Computed values

When hexagonal BaTiO<sub>3</sub> (P6<sub>3</sub>/mmc) (uniaxial strain ∥ [0001]: +1%) is calculated with GGA-PBE, the reciprocal of the direction-averaged inverse hole effective mass is 3.229 m0, the energy relative to the unstrained structure is 1.072 meV per atom and the uniaxial stress σ (positive in tension) is 2.517 GPa.

When a nanosheet of W<sub>2</sub>HfS<sub>3</sub>Se<sub>3</sub> is calculated with HSE03 (remark: doubtful), the ionization energy is 5.95 eV.